Calculated properties

Cu2W2NbTa3 (Pmm2) | r2SCAN | mass density: 14.72 g/cm3 | mean nearest-neighbour distance: 2.738 Å | lattice constant a: 3.250 Å | cell length b: 6.516 Å | lattice parameter c: 6.020 Å | mean distance d_avg of the 8 nearest atoms from the Cu site: 2.740 Å
MoAl6O12 (R-3) | HSE06 | mass density: 4.383 g/cm3 | mean nearest-neighbour distance: 1.856 Å | lattice constant a: 8.574 Å | lattice parameter c: 8.031 Å | mean distance d_avg of the 7 nearest atoms from the Al site: 2.053 Å
NiCr3P4 (Cm) | PBEsol | mass density: 5.949 g/cm3 | mean nearest-neighbour distance: 2.270 Å | lattice constant a: 10.53 Å | cell length b: 6.128 Å | lattice parameter c: 7.870 Å | lattice parameter β (conventional cell): 131.9 degrees
CuAg7 (Fm-3m), +1% biaxial strain in the (100) plane | r2SCAN | mass density: 10.09 g/cm3 | mean nearest-neighbour distance: 2.842 Å | minimum first-shell coordination distance d_min of Ag: 2.842 Å | maximum distance from Ag to its first-shell neighbors: 2.895 Å | εzz (z normal to the (100) plane): -0.844 %
Hf2OBr5 (I4/mmm) | r2SCAN | mass density: 5.036 g/cm3 | mean nearest-neighbour distance: 2.387 Å | lattice constant a: 7.437 Å | lattice parameter c: 9.212 Å | mean distance d_avg of the 2 nearest atoms from the Br site: 2.658 Å
MoNb4 (R-3m) | r2SCAN | mass density: 8.900 g/cm3 | mean nearest-neighbour distance: 2.791 Å | lattice constant a: 4.590 Å | lattice parameter c: 14.35 Å | average Nb-site bond length (first coordination sphere): 2.947 Å
NbZrW2C4 (P2/m) | r2SCAN | mass density: 11.19 g/cm3 | mean nearest-neighbour distance: 2.206 Å | lattice constant a: 5.457 Å | cell length b: 3.160 Å | lattice parameter c: 5.475 Å | lattice parameter β (conventional cell): 109.5 degrees
AlTlAgNaS4 (I-4) | HSE06 | mass density: 4.161 g/cm3 | mean nearest-neighbour distance: 2.395 Å | lattice constant a: 5.972 Å | lattice parameter c: 10.98 Å | mean distance d_avg of the 4 nearest atoms from the Na site: 2.697 Å